Computed values

trigonal MgCdSe2 in P3m1 was studied in GGA-PBEsol, where its Debye temperature from elastic wave velocities equals 200.2 K.
Within GGA-PBEsol, TiCuAl in I4mm is found to have a Debye temperature from elastic wave velocities of 486.7 K.
B1 LaSe was studied in GGA-PBE, where its Debye temperature from elastic wave velocities equals 245.1 K. As measured, it has a Debye temperature of 231 K (NaCl type, calorimetric, from specific heat at helium temperatures).
Within GGA-PBEsol, trigonal NiCuAl in P3m1 is found to have a Debye temperature from elastic wave velocities of 427.3 K.